## CdZn3 (space group Pmm2, orthorhombic), uniaxial strain ε = -0.8% along [010]
DFT-PBEsol results
remark: doubtful: it relaxed to a cell whose proportions differ from the given one's by over 8%
cell volume per atom: 15.3 A^3/atom

## CrCl3 (chromium(III) chloride), atomically thin sheet, biaxial strain ε∥ = +2%
DFT-HSE06 results
maximum local spin moment: 3.001 μB

## Li2Au3Cl6 (space group C2/m)
DFT-PBE results
remark: doubtful
N(E) within ~0.4 eV of EF: 0.382 states/eV per atom

## GeS2Sc2Te2 (space group Cm, monoclinic), at p = 4 GPa
PET-MAD-S 1.6 (machine-learned potential) results
cell volume per atom: 23.7 A^3/atom

## AsBrInTl (space group Fmmm, orthorhombic)
DFT-PBE results
cell volume per atom: 31.3 A^3/atom

## Bi2SeTe2, atomically thin sheet, biaxial strain ε∥ = +1.5%
HSE06@PBE results
calculated energy band gap: 1.22 eV

## SeSn5Te4 (space group I4/mmm, tetragonal)
DFT-PBEsol results
G_Hill: 28.63 GPa
isotropic Young's modulus in the Voigt–Reuss–Hill (VRH) scheme: 71.71 GPa
elastic stiffness constant C11: 84.87 GPa
elastic stiffness constant C12: 55.68 GPa
elastic stiffness constant C13: 4.82 GPa
elastic stiffness constant C33: 134.0 GPa

## MgSe2Zn (space group P3m1, trigonal)
DFT-PBEsol results
lowest zone-centre optic mode frequency (negative when imaginary): 37.14 cm-1

## In3GaP4 (space group P-43m), -3% biaxial strain in the (001) plane
DFT-PBEsol results
average electron effective mass: 0.07 m₀

## BiSbAs2O10 (space group P-1), -2% biaxial strain in the (100) plane
HSE06@PBE results
calculated minimum direct band gap: 2.629 eV

## ScGaAl2N4 (space group Pm)
DFT-PBE results
shortest Sc nearest-neighbour distance: 2.030 Å
longest Sc bond length in the first coordination shell: 2.147 Å

## AgCu3Ni2Sn2 (space group Amm2, orthorhombic)
DFT-PBEsol results
N(E) within ~0.2 eV of EF: 0.459 states/eV per atom